DFT results

first TS of Si-N bond scission by the OH⁻ ion in aqueous solution (Si(OH)3-NHSi(OH)3 cluster model of silicon nitride), 3 further explicit waters, etchant at 1 mol/L, associative path; at this point: Si-O forms and H transfer | B3LYP-D4/C-PCM | Si-N distance (bond to the leaving group) 1.715 Å | magnitude of the imaginary frequency 146 cm-1 | Si-O distance (forming bond) 2.236 Å | angle between the forming bond and the bond to the leaving group 85 degrees
first intermediate in the aqueous cleavage of the Si-N bond of Si(OH)3-N(SiH3)2 (a cluster model of silicon nitride) by water (helped by ethylenediamine), 3 further explicit waters, etchant at 1 mol/L, associative path; at this point: adduct | B3LYP-D4/C-PCM | Si-N distance (bond to the leaving group) 1.775 Å
the third intermediate in the aqueous cleavage of the Si-N bond of Si(OH)3-NH2 (a cluster model of silicon nitride) by F⁻, 1 further explicit water, etchant at 1 mol/L, associative path; at this point: adduct | B3LYP-D4/C-PCM | Si-N distance (bond to the leaving group) 2.036 Å | Si-F distance (new bond) 1.750 Å | angle between the new bond and the bond to the leaving group 169 degrees
Si(NH2)F2–NHSiH3 in an aqueous environment, before any attack on the bond shown by the dash | B3LYP-D4/C-PCM | Si-N distance (bond to the leaving group) 1.686 Å
first transition state in the aqueous cleavage of the Si-N bond of SiCl(OH)2-NHSiH3 (a cluster model of nitride with leftover Cl) by acid hydrolysis with H3O⁺, 3 further explicit waters, etchant at 1 mol/L, associative path; at this point: Si-O forms | B3LYP-D4/C-PCM | Si-N distance (bond to the leaving group) 1.849 Å | magnitude of the imaginary frequency 131 cm-1 | Si-O distance (forming bond) 2.342 Å | angle between the forming bond and the bond to the leaving group 175 degrees
third activated complex of the reaction in which HF splits the silicon–nitrogen bond of Si(NH2)3-NHBH2 (a cluster mimicking SiBN) in aqueous solution, 3 further explicit waters, etchant at 1 mol/L, associative path; at this point: Si-N breaks and 2 H transfers | B3LYP-D4/C-PCM | Si-N distance (bond to the leaving group) 2.014 Å | magnitude of the imaginary frequency 582 cm-1
first transition state in the aqueous cleavage of the Si-N bond of Si(NH2)2F-NHSiH3 (a cluster model of silicon nitride) by two HF, 3 further explicit waters, etchant at 1 mol/L, its parts already together, associative path; at this point: Si-F forms and H transfer | B3LYP-D4/C-PCM | Si-N distance (bond to the leaving group) 1.694 Å | magnitude of the imaginary frequency 40 cm-1 | Si-F distance (forming bond) 2.591 Å | angle between the forming bond and the bond to the leaving group 80 degrees
fifth intermediate in the aqueous cleavage of the Si-N bond of Si(NH2)3-N(CH3)2 (a cluster model of SiCN) by water (helped by H3PO4), 3 further explicit waters, etchant at 1 mol/L, associative path; at this point: adduct | B3LYP-D4/C-PCM | Si-N distance (bond to the leaving group) 2.008 Å | Si-O distance (new bond) 1.664 Å | angle between the new bond and the bond to the leaving group 90 degrees
Si(OH)3–N(CH3)2 in an aqueous environment, before any attack on the bond shown by the dash | B3LYP-D4/C-PCM | Si-N distance (bond to the leaving group) 1.695 Å
the third transition state in the aqueous cleavage of the Si-N bond of Si(NHSiH3)3-NH2 (a cluster model of silicon nitride) by H2SO4, 3 further explicit waters, etchant at 1 mol/L, its parts already together, associative path; at this point: Si-N breaks | B3LYP-D4/C-PCM | Si-N distance (bond to the leaving group) 3.114 Å | magnitude of the imaginary frequency 59 cm-1
third intermediate in the aqueous cleavage of the Si-N bond of Si(NHSiH3)2F-NHSiH3 (a cluster model of silicon nitride) by H2F3⁻, 3 further explicit waters, etchant at 1 mol/L, associative path; at this point: adduct | B3LYP-D4/C-PCM | Si-N distance (bond to the leaving group) 1.863 Å
fourth transition state in the aqueous cleavage of the Si-N bond of Si(NHSiH3)(NH2)2-NHSiH3 (a cluster model of silicon nitride) by HF with H3O⁺, 3 further explicit waters, etchant at 1 mol/L, its parts already together, associative path; at this point: 2 H transfers | B3LYP-D4/C-PCM | Si-N distance (bond to the leaving group) 1.842 Å | magnitude of the imaginary frequency 650 cm-1
first transition structure for H3O⁺-assisted scission of the Si-N bond of Si(CH2SiH3)(OH)2-NHSiH3, a molecular model of SiCN, by HF in water, 3 further explicit waters, etchant at 1 mol/L, its parts already together, associative path; at this point: Si-F forms | B3LYP-D4/C-PCM | Si-N distance (bond to the leaving group) 1.884 Å | magnitude of the imaginary frequency 172 cm-1 | Si-F distance (forming bond) 2.420 Å | angle between the forming bond and the bond to the leaving group 170 degrees
third transition state in the aqueous cleavage of the Si-N bond of Si(OSiH3)3-NHSiH3 (a cluster model of silicon oxynitride) by water, 3 further explicit waters, in pure water, associative path; at this point: H transfer | B3LYP-D4/C-PCM | Si-N distance (bond to the leaving group) 1.804 Å | magnitude of the imaginary frequency 736 cm-1
third transition state in the aqueous cleavage of the Si-N bond of Si(NH2)3-NHSiH3 (a cluster model of silicon nitride) by two HF, 3 further explicit waters, etchant at 1 mol/L, its parts already together, associative path; at this point: Si-F forms | B3LYP-D4/C-PCM | Si-N distance (bond to the leaving group) 1.742 Å | magnitude of the imaginary frequency 108 cm-1 | Si-F distance (forming bond) 2.405 Å | angle between the forming bond and the bond to the leaving group 173 degrees
the first transition state in the aqueous cleavage of the Si-N bond of Si(NHSiH3)2F-NHSiH3 (a cluster model of silicon nitride) by H3PO4 with H3O⁺, 3 further explicit waters, etchant at 1 mol/L, its parts already together, associative path; at this point: Si-O forms | B3LYP-D4/C-PCM | Si-N distance (bond to the leaving group) 1.839 Å | magnitude of the imaginary frequency 43 cm-1 | Si-O distance (forming bond) 2.953 Å | angle between the forming bond and the bond to the leaving group 79 degrees
fourth intermediate in the aqueous cleavage of the Si-N bond of Si(NH2)2F-NHSiH3 (a cluster model of silicon nitride) by water, 4 further explicit waters, in pure water, associative path; at this point: adduct | B3LYP-D4/C-PCM | Si-N distance (bond to the leaving group) 1.994 Å | Si-O distance (new bond) 1.626 Å | angle between the new bond and the bond to the leaving group 88 degrees
TS2 for Si–N bond cleavage in Si(NHSiH3)3–NH2 (silicon nitride cluster model) by H2F3⁻ in water, 3 further explicit waters, etchant at 1 mol/L, associative path; at this point: Si-N breaks and H transfer | B3LYP-D4/C-PCM | Si-N distance (bond to the leaving group) 2.701 Å | magnitude of the imaginary frequency 101 cm-1
third transition state in the aqueous cleavage of the Si-N bond of Si(NH2)2-NH in the ring Si(NH2)2NH(SiH2NH)2 (a cluster model of silicon nitride) by HF with H3O⁺, 3 further explicit waters, etchant at 1 mol/L, its parts already together, associative path; at this point: 2 H transfers | B3LYP-D4/C-PCM | Si-N distance (bond to the leaving group) 1.797 Å | magnitude of the imaginary frequency 607 cm-1
third intermediate in the aqueous cleavage of the Si-N bond of SiF3-NHSiH3 (a cluster model of silicon nitride) by H2PO4⁻, 3 further explicit waters, etchant at 1 mol/L, associative path; at this point: adduct | B3LYP-D4/C-PCM | Si-N distance (bond to the leaving group) 1.956 Å
second transition state in the aqueous cleavage of the Si-N bond of Si(NH2)2(OH)-NHSiH3 (a cluster model of silicon nitride) by H3PO4 with H3O⁺, 3 further explicit waters, etchant at 1 mol/L, its parts already together, associative path; at this point: H transfer | B3LYP-D4/C-PCM | Si-N distance (bond to the leaving group) 1.802 Å | magnitude of the imaginary frequency 946 cm-1
the fourth transition state in the aqueous cleavage of the Si-N bond of Si(NH2)2F-NHSiH3 (a cluster model of silicon nitride) by F⁻, 2 further explicit waters, etchant at 1 mol/L, associative path; at this point: H transfer | B3LYP-D4/C-PCM | Si-N distance (bond to the leaving group) 1.963 Å | magnitude of the imaginary frequency 955 cm-1
first transition state along the NH3-mediated Si–N hydrolysis pathway of an aqueous Si(NH2)2F-NHSiH3 cluster representing Si3N4, 3 further explicit waters, etchant at 1 mol/L, associative path; at this point: Si-O forms and H transfer | B3LYP-D4/C-PCM | Si-N distance (bond to the leaving group) 1.721 Å | magnitude of the imaginary frequency 119 cm-1 | Si-O distance (forming bond) 2.405 Å | angle between the forming bond and the bond to the leaving group 84 degrees
second intermediate that forms as water, with the help of H3PO4, splits the Si–N bond of the silicon nitride model cluster Si(OH)3-N(SiH3)2 in aqueous solution, 3 further explicit waters, etchant at 1 mol/L, associative path; at this point: adduct | B3LYP-D4/C-PCM | Si-N distance (bond to the leaving group) 2.093 Å